Computed values

Within transition-state theory on ωB97M-V//r2SCAN+rVV10, tetrakis(dimethylamido)hafnium adsorbed on a full inhibitor layer of hexanethiol (bound by HexSH + OH* → C6H13S* + H2O; 4.2 per nm²) on amorphous HfO2 with 6.7 OH per nm² (1.19 nm² cell) (remark: not checked against measurements; one patch of a glass that a learned potential made; with estimated vibrations) is found to have a Arrhenius activation energy of molecular desorption (250 °C) of 0.76 eV, a log10 of the rate constant of molecular desorption in s⁻¹ (150 °C) of 10.0, a log10 of the rate constant of molecular desorption in s⁻¹ (250 °C) of 11.8 and a log10 of the rate constant of molecular desorption in s⁻¹ (350 °C) of 12.9. gas-phase dissociative electron capture by [InH$_{3}$(py)] producing H⁻ and neutral [InH$_{2}$(py)] (py: pyridine) was studied in B2GP-PLYP-D3(BJ)//ωB97X-D3(BJ) (remark: not checked against measurements), where its thermochemical threshold energy at 0 K equals 2.57 eV.